{"compound": "InAl3GaBP6", "space_group": "Cm", "method": "r²SCAN-L", "remark": "doubtful: it includes the strain energy of another functional's geometry", "enthalpy of mixing ΔH_mix from the Cm end members InGa4BP6 and InAl4BP6 [meV/atom]": 1.291}
{"compound": "tantalum zinc gallium carbide (Ta4ZnGaC2)", "space_group": "P-6m2", "system": "(11-20) facet, 7.7 Å thick film", "method": "DFT (PBEsol)", "density of electronic states g(E) within roughly 0.2 eV on either side of the Fermi level [states/eV per atom]": 0.537}
{"compound": "Pd8Ge", "space_group": "I4/mmm", "system": "neutral Ge-on-Pd antisite (next to 2 Ge and 10 Pd), 27-atom cell", "method": "HSE12s", "density of electronic states g(E) within roughly 0.4 eV on either side of the Fermi level [states/eV per atom]": 0.598}
{"compound": "Ga5In3Se6S2", "space_group": "P3m1", "system": "neutral S-on-In antisite defect (SIn) (site 1 of 3), 48-atom supercell, referenced to the pure elements", "method": "PET-OMAD-S+D3(BJ) (machine-learned potential)", "formation energy [eV]": 1.77}